{"compound": "triclinic Ir3O7", "space_group": "P-1", "method": "r²SCAN", "shear modulus G [GPa]": 77, "Young's modulus E [GPa]": 202}
{"compound": "Cu2ZnSiSe3S", "space_group": "Cm", "method": "r²SCAN", "shear modulus G [GPa]": 33, "Young's modulus E [GPa]": 86}
{"compound": "orthorhombic La3GdO4Cl4", "space_group": "Pmm2", "method": "r²SCAN", "shear modulus G [GPa]": 37, "Young's modulus E [GPa]": 95}
{"compound": "orthorhombic Hf2Ta4W2N9", "space_group": "Amm2", "method": "r²SCAN", "shear modulus G [GPa]": 152, "Young's modulus E [GPa]": 383}
{"compound": "orthorhombic Ag2Au", "space_group": "Cmcm", "method": "r2SCAN+D4", "shear modulus G [GPa]": 27, "Young's modulus E [GPa]": 75}
{"compound": "Cd2SnSe4", "space_group": "I-4", "method": "r2SCAN+rVV10", "shear modulus G [GPa]": 16, "Young's modulus E [GPa]": 42}
{"compound": "tetragonal LiSrZnAlO4", "space_group": "I-4", "method": "r²SCAN", "shear modulus G [GPa]": 51, "Young's modulus E [GPa]": 131}
{"compound": "hexagonal Na2Li2Mg2Sn6B9N9Se16", "space_group": "P-6m2", "method": "r2SCAN+rVV10", "shear modulus G [GPa]": 28, "Young's modulus E [GPa]": 72}
{"compound": "Zr9Au4C6", "space_group": "I4/mmm", "method": "r²SCAN", "shear modulus G [GPa]": 101, "Young's modulus E [GPa]": 257}
{"compound": "RhTi3Se6", "space_group": "R-3", "method": "r²SCAN", "shear modulus G [GPa]": 48, "Young's modulus E [GPa]": 119}
{"compound": "orthorhombic YNiGe", "space_group": "Pnma", "method": "r²SCAN", "shear modulus G [GPa]": 63, "Young's modulus E [GPa]": 160}
{"compound": "trigonal Hf2N2S", "space_group": "P-3m1", "method": "r2SCAN+rVV10", "shear modulus G [GPa]": 91, "Young's modulus E [GPa]": 233}
{"compound": "monoclinic Rb2CdO2", "space_group": "P21/c", "method": "r²SCAN", "shear modulus G [GPa]": 14, "Young's modulus E [GPa]": 38}
{"compound": "cubic Ta3Al2C", "space_group": "P4132", "method": "r²SCAN", "shear modulus G [GPa]": 134, "Young's modulus E [GPa]": 334}
{"compound": "BaTmCuS3", "space_group": "P21/m", "method": "r²SCAN", "shear modulus G [GPa]": 34, "Young's modulus E [GPa]": 86}
{"compound": "tetragonal TiPt2Zn", "space_group": "P4/mmm", "method": "r²SCAN", "shear modulus G [GPa]": 64, "Young's modulus E [GPa]": 173}
{"compound": "rhombohedral Hf16AgC12S8", "space_group": "R-3m", "method": "r²SCAN", "shear modulus G [GPa]": 38, "Young's modulus E [GPa]": 99}
{"compound": "cubic Os3Ga2As5", "space_group": "I-43m", "method": "r²SCAN", "shear modulus G [GPa]": 112, "Young's modulus E [GPa]": 278}
{"compound": "PtSn2O6", "space_group": "P42/mnm", "method": "r2SCAN+rVV10", "shear modulus G [GPa]": 92, "Young's modulus E [GPa]": 244}
{"compound": "CdSnAs2", "space_group": "P-4m2", "method": "r2SCAN+rVV10", "shear modulus G [GPa]": 25, "Young's modulus E [GPa]": 65, "measured": "CdSnAs2 (I-42d): Young's modulus = 75.3 GPa"}
{"compound": "tetragonal Sc4Bi2O", "space_group": "I4/mmm", "method": "r2SCAN+rVV10", "shear modulus G [GPa]": 39, "Young's modulus E [GPa]": 101}
{"compound": "PaVSiO7", "space_group": "P213", "method": "r²SCAN", "shear modulus G [GPa]": 30, "Young's modulus E [GPa]": 81}
{"compound": "orthorhombic Ra2GeO4", "space_group": "Cmce", "method": "r²SCAN", "shear modulus G [GPa]": 20, "Young's modulus E [GPa]": 55}
{"compound": "triclinic Ti2Sb3Se2S2", "space_group": "P-1", "method": "r2SCAN+D4", "shear modulus G [GPa]": 14, "Young's modulus E [GPa]": 36}
{"compound": "orthorhombic WNi5Cu3", "space_group": "Pmm2", "method": "r²SCAN", "shear modulus G [GPa]": 87, "Young's modulus E [GPa]": 230}
{"compound": "Rh2Th2O7", "space_group": "Fd-3m", "method": "r2SCAN+U", "shear modulus G [GPa]": 86, "Young's modulus E [GPa]": 228}
{"compound": "rhombohedral ScGe4Te2", "space_group": "R-3m", "method": "r²SCAN", "shear modulus G [GPa]": 23, "Young's modulus E [GPa]": 60}
{"compound": "tetragonal LiNd2I3", "space_group": "I4/mmm", "method": "r²SCAN", "shear modulus G [GPa]": 12, "Young's modulus E [GPa]": 31}
{"compound": "triclinic Se5S", "space_group": "P1", "method": "r2SCAN+rVV10", "shear modulus G [GPa]": 10, "Young's modulus E [GPa]": 24}
{"compound": "rhombohedral Ti2V2Mn3Co", "space_group": "R-3m", "method": "r²SCAN", "shear modulus G [GPa]": 73, "Young's modulus E [GPa]": 174}
{"compound": "cubic ScZrPd2", "space_group": "Fm-3m", "method": "r²SCAN", "shear modulus G [GPa]": 29, "Young's modulus E [GPa]": 81}
{"compound": "triclinic La6Sn6V5S22", "space_group": "P-1", "method": "r2SCAN+rVV10", "shear modulus G [GPa]": 26, "Young's modulus E [GPa]": 67}